Relaxed structures from a DFT study of CHOH adsorbed on Al/Cu-terminated η2-CuAl(001) (axes b < c < a)

They can include metastable forms and reference structures, such as a clean host or a free molecule. Learned potentials proposed many of the starting structures, and made any amorphous part.

A slab (Al60CCu55H2O), relaxed in rev-vdW-DF2 with the first 80 atoms held:
119
Lattice="11.861 0 0 -5.7262 10.3872 0 0 0 27.5" pbc="T T F"
Al 3.222 1.439 6
Cu 5.719 1.651 6.026
Al -0.295 3.516 6
Cu 2.202 3.728 6.026
Al 8.048 5.594 6
Cu -1.315 5.806 6.026
Al 4.531 7.671 6
Cu 7.028 7.883 6.026
Al 1.013 9.749 6
Cu 3.511 9.961 6.026
Al 8.217 1.863 6.053
Al 4.699 3.94 6.053
Al 1.182 6.018 6.053
Al -2.335 8.095 6.053
Al 6.008 10.173 6.053
Cu 1.074 1.818 7.314
Cu 9.417 3.895 7.314
Cu 5.9 5.973 7.314
Cu 2.382 8.05 7.314
Cu -1.135 10.128 7.314
Cu 10.333 1.429 7.399
Cu 6.815 3.507 7.399
Cu 3.298 5.584 7.399
Cu -0.219 7.662 7.399
Cu -3.737 9.739 7.399
Al 5.745 1.694 8.638
Al 2.228 3.772 8.638
Al -1.29 5.849 8.638
Al 7.054 7.926 8.638
Al 3.536 10.004 8.638
Al 2.954 0.985 8.86
Al -0.563 3.063 8.86
Al 7.78 5.14 8.86
Al 4.263 7.217 8.86
Al 0.745 9.295 8.86
Al 0.163 0.276 9.083
Al 8.507 2.353 9.083
Al 4.989 4.431 9.083
Al 1.472 6.508 9.083
Al -2.046 8.586 9.083
Cu 7.436 0.541 10.321
Cu 3.919 2.618 10.321
Cu 0.401 4.696 10.321
Cu -3.116 6.773 10.321
Cu 5.227 8.851 10.321
Cu 4.834 0.152 10.406
Cu 1.317 2.229 10.406
Cu -2.201 4.307 10.406
Cu 6.143 6.384 10.406
Cu 2.625 8.462 10.406
Al 9.552 0.107 11.668
Cu 0.189 0.319 11.694
Al 2.686 0.531 11.72
Al 6.035 2.185 11.668
Cu 8.532 2.397 11.694
Al -0.832 2.608 11.72
Al 2.517 4.262 11.668
Cu 5.015 4.474 11.694
Al 7.512 4.686 11.72
Al -1 6.34 11.668
Cu 1.497 6.551 11.694
Al 3.995 6.763 11.72
Al -4.518 8.417 11.668
Cu -2.02 8.629 11.694
Al 0.477 8.841 11.72
Cu 7.404 0.486 12.982
Cu 3.886 2.564 12.982
Cu 0.369 4.641 12.982
Cu -3.148 6.718 12.982
Cu 5.195 8.796 12.982
Cu 4.802 0.097 13.067
Cu 1.284 2.175 13.067
Cu -2.233 4.252 13.067
Cu 6.111 6.33 13.067
Cu 2.593 8.407 13.067
Al 0.214 0.362 14.305
Al 8.557 2.44 14.305
Al 5.04 4.517 14.305
Al 1.523 6.595 14.305
Al -1.995 8.672 14.305
Al 2.285 3.845 14.536
Al -1.253 5.905 14.524
Al 7.09 8.01 14.535
Al 3.63 10.02 14.536
Al 5.69 1.727 14.612
Al 0.744 9.27 14.644
Al 7.816 5.206 14.729
Al 2.946 1.066 14.783
Al -0.538 3.107 14.751
Al 4.321 7.253 14.776
Cu 7.654 0.861 15.836
Cu 6.757 3.395 15.958
Cu -0.322 7.498 16.048
Cu 10.204 1.311 16.068
Cu 3.212 5.457 16.093
Cu -3.806 9.608 16.093
Cu 0.65 5.118 16.184
Cu -2.866 7.203 16.174
Cu 4.267 3.056 16.323
Cu 5.465 9.336 16.263
Al 0.597 1.003 17.118
Al 5.411 5.161 17.128
Al 1.888 7.278 17.11
Al -1.589 9.329 17.126
Cu 0.8 9.447 17.082
Cu 7.85 5.264 17.229
Cu 3.149 1.149 17.298
Cu -0.515 3.183 17.257
Al 2.007 3.373 17.302
Al -1.585 5.362 17.253
Cu 4.312 7.454 17.292
Al 6.814 7.536 17.301
Al 8.73 2.859 17.458
Al 3.249 9.831 17.464
Al 5.953 1.464 17.63
C 7.66 1.786 18.821
O 8.457 0.479 19.089
H 2.199 10.299 19.687
H 7.548 2.234 19.823

A slab (Al60CCu55H2O), relaxed in rev-vdW-DF2 with the first 80 atoms held:
119
Lattice="11.861 0 0 -5.7262 10.3872 0 0 0 27.5" pbc="T T F"
Al 3.222 1.439 6
Cu 5.719 1.651 6.026
Al -0.295 3.516 6
Cu 2.202 3.728 6.026
Al 8.048 5.594 6
Cu -1.315 5.806 6.026
Al 4.531 7.671 6
Cu 7.028 7.883 6.026
Al 1.013 9.749 6
Cu 3.511 9.961 6.026
Al 8.217 1.863 6.053
Al 4.699 3.94 6.053
Al 1.182 6.018 6.053
Al -2.335 8.095 6.053
Al 6.008 10.173 6.053
Cu 1.074 1.818 7.314
Cu 9.417 3.895 7.314
Cu 5.9 5.973 7.314
Cu 2.382 8.05 7.314
Cu -1.135 10.128 7.314
Cu 10.333 1.429 7.399
Cu 6.815 3.507 7.399
Cu 3.298 5.584 7.399
Cu -0.219 7.662 7.399
Cu -3.737 9.739 7.399
Al 5.745 1.694 8.638
Al 2.228 3.772 8.638
Al -1.29 5.849 8.638
Al 7.054 7.926 8.638
Al 3.536 10.004 8.638
Al 2.954 0.985 8.86
Al -0.563 3.063 8.86
Al 7.78 5.14 8.86
Al 4.263 7.217 8.86
Al 0.745 9.295 8.86
Al 0.163 0.276 9.083
Al 8.507 2.353 9.083
Al 4.989 4.431 9.083
Al 1.472 6.508 9.083
Al -2.046 8.586 9.083
Cu 7.436 0.541 10.321
Cu 3.919 2.618 10.321
Cu 0.401 4.696 10.321
Cu -3.116 6.773 10.321
Cu 5.227 8.851 10.321
Cu 4.834 0.152 10.406
Cu 1.317 2.229 10.406
Cu -2.201 4.307 10.406
Cu 6.143 6.384 10.406
Cu 2.625 8.462 10.406
Al 9.552 0.107 11.668
Cu 0.189 0.319 11.694
Al 2.686 0.531 11.72
Al 6.035 2.185 11.668
Cu 8.532 2.397 11.694
Al -0.832 2.608 11.72
Al 2.517 4.262 11.668
Cu 5.015 4.474 11.694
Al 7.512 4.686 11.72
Al -1 6.34 11.668
Cu 1.497 6.551 11.694
Al 3.995 6.763 11.72
Al -4.518 8.417 11.668
Cu -2.02 8.629 11.694
Al 0.477 8.841 11.72
Cu 7.404 0.486 12.982
Cu 3.886 2.564 12.982
Cu 0.369 4.641 12.982
Cu -3.148 6.718 12.982
Cu 5.195 8.796 12.982
Cu 4.802 0.097 13.067
Cu 1.284 2.175 13.067
Cu -2.233 4.252 13.067
Cu 6.111 6.33 13.067
Cu 2.593 8.407 13.067
Al 0.214 0.362 14.305
Al 8.557 2.44 14.305
Al 5.04 4.517 14.305
Al 1.523 6.595 14.305
Al -1.995 8.672 14.305
Al 5.804 1.768 14.533
Al 2.264 3.828 14.523
Al -1.255 5.934 14.535
Al 7.15 7.941 14.539
Al 4.258 7.191 14.639
Al 3.481 10.035 14.616
Al -0.528 3.128 14.727
Al 2.982 1.031 14.752
Al 7.839 5.175 14.776
Al 0.738 9.378 14.786
Cu 5.449 9.167 15.836
Cu 10.274 1.32 15.958
Cu 3.194 5.419 16.048
Cu 6.731 3.376 16.093
Cu -0.293 7.534 16.09
Cu -3.865 9.626 16.062
Cu 4.167 3.038 16.182
Cu 0.65 5.131 16.17
Cu 7.794 0.976 16.336
Cu -2.886 7.265 16.277
Al 8.93 3.086 17.129
Al 5.4 5.192 17.111
Al 1.922 7.25 17.125
Cu 4.309 7.368 17.076
Al -1.611 9.319 17.114
Cu -0.494 3.201 17.223
Cu 3 1.108 17.265
Al 5.526 1.296 17.301
Al 1.935 3.295 17.253
Cu 7.826 5.372 17.291
Al -1.533 5.465 17.3
Cu 0.943 9.459 17.302
Al 0.394 0.812 17.445
Al 6.736 7.721 17.467
Al 3.769 9.761 17.636
C 5.478 10.111 18.809
O 6.271 8.778 19.067
H -4.834 9.017 19.642
H 11.043 0.123 19.825

A slab (Al60CCu55H2O), relaxed in rev-vdW-DF2 with the first 80 atoms held:
119
Lattice="11.861 0 0 -5.7262 10.3872 0 0 0 27.5" pbc="T T F"
Al 3.222 1.439 6
Cu 5.719 1.651 6.026
Al -0.295 3.516 6
Cu 2.202 3.728 6.026
Al 8.048 5.594 6
Cu -1.315 5.806 6.026
Al 4.531 7.671 6
Cu 7.028 7.883 6.026
Al 1.013 9.749 6
Cu 3.511 9.961 6.026
Al 8.217 1.863 6.053
Al 4.699 3.94 6.053
Al 1.182 6.018 6.053
Al -2.335 8.095 6.053
Al 6.008 10.173 6.053
Cu 1.074 1.818 7.314
Cu 9.417 3.895 7.314
Cu 5.9 5.973 7.314
Cu 2.382 8.05 7.314
Cu -1.135 10.128 7.314
Cu 10.333 1.429 7.399
Cu 6.815 3.507 7.399
Cu 3.298 5.584 7.399
Cu -0.219 7.662 7.399
Cu -3.737 9.739 7.399
Al 5.745 1.694 8.638
Al 2.228 3.772 8.638
Al -1.29 5.849 8.638
Al 7.054 7.926 8.638
Al 3.536 10.004 8.638
Al 2.954 0.985 8.86
Al -0.563 3.063 8.86
Al 7.78 5.14 8.86
Al 4.263 7.217 8.86
Al 0.745 9.295 8.86
Al 0.163 0.276 9.083
Al 8.507 2.353 9.083
Al 4.989 4.431 9.083
Al 1.472 6.508 9.083
Al -2.046 8.586 9.083
Cu 7.436 0.541 10.321
Cu 3.919 2.618 10.321
Cu 0.401 4.696 10.321
Cu -3.116 6.773 10.321
Cu 5.227 8.851 10.321
Cu 4.834 0.152 10.406
Cu 1.317 2.229 10.406
Cu -2.201 4.307 10.406
Cu 6.143 6.384 10.406
Cu 2.625 8.462 10.406
Al 9.552 0.107 11.668
Cu 0.189 0.319 11.694
Al 2.686 0.531 11.72
Al 6.035 2.185 11.668
Cu 8.532 2.397 11.694
Al -0.832 2.608 11.72
Al 2.517 4.262 11.668
Cu 5.015 4.474 11.694
Al 7.512 4.686 11.72
Al -1 6.34 11.668
Cu 1.497 6.551 11.694
Al 3.995 6.763 11.72
Al -4.518 8.417 11.668
Cu -2.02 8.629 11.694
Al 0.477 8.841 11.72
Cu 7.404 0.486 12.982
Cu 3.886 2.564 12.982
Cu 0.369 4.641 12.982
Cu -3.148 6.718 12.982
Cu 5.195 8.796 12.982
Cu 4.802 0.097 13.067
Cu 1.284 2.175 13.067
Cu -2.233 4.252 13.067
Cu 6.111 6.33 13.067
Cu 2.593 8.407 13.067
Al 0.214 0.362 14.305
Al 8.557 2.44 14.305
Al 5.04 4.517 14.305
Al 1.523 6.595 14.305
Al -1.995 8.672 14.305
Al 5.786 1.776 14.528
Al 2.272 3.842 14.521
Al 7.084 8 14.527
Al 3.583 10.08 14.535
Al -1.272 5.852 14.561
Al 2.992 1.033 14.744
Al 4.276 7.278 14.748
Al -0.507 3.092 14.767
Al 7.778 5.194 14.755
Al 0.798 9.41 14.86
Cu -0.3 7.549 15.886
Cu 10.229 1.314 16.095
Cu 6.759 3.354 16.092
Cu 3.25 5.425 16.053
Cu -2.851 7.197 16.106
Cu -3.834 9.611 16.055
Cu 7.667 0.941 16.245
Cu 4.196 3.044 16.184
Cu 0.653 5.155 16.177
Cu 5.475 9.308 16.194
Al 1.917 7.224 17.011
Al 0.577 1.028 17.109
Al 8.961 3.133 17.148
Al 5.451 5.151 17.112
Cu 4.373 7.37 17.245
Cu 3.036 1.121 17.25
Al 5.46 1.183 17.257
Cu -0.479 3.304 17.288
Al 2.008 3.395 17.294
Cu 7.928 5.329 17.267
Al 6.854 7.559 17.299
Al 3.279 9.604 17.341
Al -1.813 9.168 17.42
Al -1.415 5.705 17.511
Cu 0.756 9.28 17.544
C -0.702 8.395 18.821
O -0.809 6.883 18.98
H -0.036 6.542 19.473
H -0.61 8.781 19.845

A slab (Al60CCu55H2O), relaxed in rev-vdW-DF2 with the first 80 atoms held:
119
Lattice="11.861 0 0 -5.7262 10.3872 0 0 0 27.5" pbc="T T F"
Al 3.222 1.439 6
Cu 5.719 1.651 6.026
Al -0.295 3.516 6
Cu 2.202 3.728 6.026
Al 8.048 5.594 6
Cu -1.315 5.806 6.026
Al 4.531 7.671 6
Cu 7.028 7.883 6.026
Al 1.013 9.749 6
Cu 3.511 9.961 6.026
Al 8.217 1.863 6.053
Al 4.699 3.94 6.053
Al 1.182 6.018 6.053
Al -2.335 8.095 6.053
Al 6.008 10.173 6.053
Cu 1.074 1.818 7.314
Cu 9.417 3.895 7.314
Cu 5.9 5.973 7.314
Cu 2.382 8.05 7.314
Cu -1.135 10.128 7.314
Cu 10.333 1.429 7.399
Cu 6.815 3.507 7.399
Cu 3.298 5.584 7.399
Cu -0.219 7.662 7.399
Cu -3.737 9.739 7.399
Al 5.745 1.694 8.638
Al 2.228 3.772 8.638
Al -1.29 5.849 8.638
Al 7.054 7.926 8.638
Al 3.536 10.004 8.638
Al 2.954 0.985 8.86
Al -0.563 3.063 8.86
Al 7.78 5.14 8.86
Al 4.263 7.217 8.86
Al 0.745 9.295 8.86
Al 0.163 0.276 9.083
Al 8.507 2.353 9.083
Al 4.989 4.431 9.083
Al 1.472 6.508 9.083
Al -2.046 8.586 9.083
Cu 7.436 0.541 10.321
Cu 3.919 2.618 10.321
Cu 0.401 4.696 10.321
Cu -3.116 6.773 10.321
Cu 5.227 8.851 10.321
Cu 4.834 0.152 10.406
Cu 1.317 2.229 10.406
Cu -2.201 4.307 10.406
Cu 6.143 6.384 10.406
Cu 2.625 8.462 10.406
Al 9.552 0.107 11.668
Cu 0.189 0.319 11.694
Al 2.686 0.531 11.72
Al 6.035 2.185 11.668
Cu 8.532 2.397 11.694
Al -0.832 2.608 11.72
Al 2.517 4.262 11.668
Cu 5.015 4.474 11.694
Al 7.512 4.686 11.72
Al -1 6.34 11.668
Cu 1.497 6.551 11.694
Al 3.995 6.763 11.72
Al -4.518 8.417 11.668
Cu -2.02 8.629 11.694
Al 0.477 8.841 11.72
Cu 7.404 0.486 12.982
Cu 3.886 2.564 12.982
Cu 0.369 4.641 12.982
Cu -3.148 6.718 12.982
Cu 5.195 8.796 12.982
Cu 4.802 0.097 13.067
Cu 1.284 2.175 13.067
Cu -2.233 4.252 13.067
Cu 6.111 6.33 13.067
Cu 2.593 8.407 13.067
Al 0.214 0.362 14.305
Al 8.557 2.44 14.305
Al 5.04 4.517 14.305
Al 1.523 6.595 14.305
Al -1.995 8.672 14.305
Al 5.774 1.762 14.534
Al -1.252 5.943 14.497
Al 7.083 8.001 14.538
Al 3.587 10.079 14.531
Al 2.242 3.789 14.599
Al 2.986 0.984 14.683
Al -0.552 3.133 14.794
Al 7.821 5.193 14.754
Al 4.289 7.274 14.772
Al 0.783 9.344 14.755
Cu 10.277 1.283 16.083
Cu 6.746 3.372 16.058
Cu 0.667 5.129 16.125
Cu 3.205 5.442 16.108
Cu -0.302 7.528 16.073
Cu -3.847 9.609 16.093
Cu 7.691 0.977 16.164
Cu 4.194 3.087 16.191
Cu -2.863 7.215 16.16
Cu 5.491 9.306 16.212
Cu 3.049 1.159 17.115
Al 8.932 3.059 17.121
Al 5.431 5.159 17.119
Al 1.883 7.22 17.143
Al -1.624 9.329 17.087
Al 0.562 0.962 17.334
Al 5.511 1.319 17.307
Cu -0.502 3.245 17.302
Cu 7.886 5.298 17.26
Al -1.505 5.483 17.272
Cu 4.355 7.381 17.274
Al 6.834 7.548 17.319
Cu 0.839 9.456 17.267
Al 3.311 9.632 17.315
Al 2.087 3.454 17.496
C 0.732 2.961 18.859
O 0.666 1.459 19.224
H 1.501 1.196 19.663
H 0.403 3.5 19.755

A slab (Al60CCu55H2O), relaxed in rev-vdW-DF2 with the first 80 atoms held:
119
Lattice="11.861 0 0 -5.7262 10.3872 0 0 0 27.5" pbc="T T F"
Al 3.222 1.439 6
Cu 5.719 1.651 6.026
Al -0.295 3.516 6
Cu 2.202 3.728 6.026
Al 8.048 5.594 6
Cu -1.315 5.806 6.026
Al 4.531 7.671 6
Cu 7.028 7.883 6.026
Al 1.013 9.749 6
Cu 3.511 9.961 6.026
Al 8.217 1.863 6.053
Al 4.699 3.94 6.053
Al 1.182 6.018 6.053
Al -2.335 8.095 6.053
Al 6.008 10.173 6.053
Cu 1.074 1.818 7.314
Cu 9.417 3.895 7.314
Cu 5.9 5.973 7.314
Cu 2.382 8.05 7.314
Cu -1.135 10.128 7.314
Cu 10.333 1.429 7.399
Cu 6.815 3.507 7.399
Cu 3.298 5.584 7.399
Cu -0.219 7.662 7.399
Cu -3.737 9.739 7.399
Al 5.745 1.694 8.638
Al 2.228 3.772 8.638
Al -1.29 5.849 8.638
Al 7.054 7.926 8.638
Al 3.536 10.004 8.638
Al 2.954 0.985 8.86
Al -0.563 3.063 8.86
Al 7.78 5.14 8.86
Al 4.263 7.217 8.86
Al 0.745 9.295 8.86
Al 0.163 0.276 9.083
Al 8.507 2.353 9.083
Al 4.989 4.431 9.083
Al 1.472 6.508 9.083
Al -2.046 8.586 9.083
Cu 7.436 0.541 10.321
Cu 3.919 2.618 10.321
Cu 0.401 4.696 10.321
Cu -3.116 6.773 10.321
Cu 5.227 8.851 10.321
Cu 4.834 0.152 10.406
Cu 1.317 2.229 10.406
Cu -2.201 4.307 10.406
Cu 6.143 6.384 10.406
Cu 2.625 8.462 10.406
Al 9.552 0.107 11.668
Cu 0.189 0.319 11.694
Al 2.686 0.531 11.72
Al 6.035 2.185 11.668
Cu 8.532 2.397 11.694
Al -0.832 2.608 11.72
Al 2.517 4.262 11.668
Cu 5.015 4.474 11.694
Al 7.512 4.686 11.72
Al -1 6.34 11.668
Cu 1.497 6.551 11.694
Al 3.995 6.763 11.72
Al -4.518 8.417 11.668
Cu -2.02 8.629 11.694
Al 0.477 8.841 11.72
Cu 7.404 0.486 12.982
Cu 3.886 2.564 12.982
Cu 0.369 4.641 12.982
Cu -3.148 6.718 12.982
Cu 5.195 8.796 12.982
Cu 4.802 0.097 13.067
Cu 1.284 2.175 13.067
Cu -2.233 4.252 13.067
Cu 6.111 6.33 13.067
Cu 2.593 8.407 13.067
Al 0.214 0.362 14.305
Al 8.557 2.44 14.305
Al 5.04 4.517 14.305
Al 1.523 6.595 14.305
Al -1.995 8.672 14.305
Al 5.776 1.762 14.532
Al 2.265 3.84 14.535
Al 7.066 8.022 14.514
Al 3.579 10.079 14.53
Al -1.261 5.822 14.613
Al 7.762 5.17 14.713
Al 0.785 9.364 14.731
Al 2.982 1.02 14.767
Al -0.498 3.085 14.761
Al 4.281 7.265 14.75
Cu -2.911 7.139 15.949
Cu -0.292 7.559 15.925
Cu 10.239 1.308 16.083
Cu 6.731 3.355 16.072
Cu 3.22 5.438 16.072
Cu -3.777 9.56 16.109
Cu 7.679 0.978 16.183
Cu 4.171 3.021 16.193
Cu 0.634 5.174 16.237
Cu 5.485 9.297 16.18
Al 0.578 0.993 17.112
Al 8.952 3.138 17.125
Al 5.422 5.14 17.118
Al 1.872 7.212 17.113
Cu 7.881 5.31 17.203
Cu 4.364 7.373 17.248
Cu 0.81 9.407 17.229
Cu 3.033 1.061 17.286
Al 5.447 1.172 17.266
Cu -0.492 3.289 17.27
Al 1.992 3.376 17.308
Al 6.871 7.554 17.297
Al 3.29 9.615 17.297
Al -1.483 5.793 17.625
Al -1.748 8.894 17.565
C -1.582 7.394 18.99
H 0.26 7.899 19.403
H -2.49 7.22 19.596
O -0.515 7.555 19.903
